Calculated properties

Formula  Symmetry  Method  Formation energy [eV per atom]
Tl₂CrF₅  #123  r2SCAN+U  -2.52
Sr₂AgZn₅  #63  DFT-r2SCAN  -0.23
Sr2Cu3O4I2  I4/mmm  DFT-r2SCAN  -1.52
Sr₃Pt₂Si₄  #12  DFT-r2SCAN  -0.89